HSE06 on r2SCAN geometries run on amorphous form of InGaZnO4, O atom (bonded to 3 In and 1 Zn; 3.55 Å from the defect) at interstitial H (charge -1; as a hydroxyl; nearest metals Zn at 2.4 Å, In at 2.6 Å, In at 2.6 Å, Zn at 2.8 Å and In at 3.2 Å) (remark: such values missed their lab check; a learned potential made the glass; it may ionize in a larger cell; metals trap two of the electrons, and in HSE06 such forms are almost never as stable as charge +1; includes a lasting rearrangement of the glass; the sign means little, as η is near 1) finished: ¹⁷O C_Q = -2.31 MHz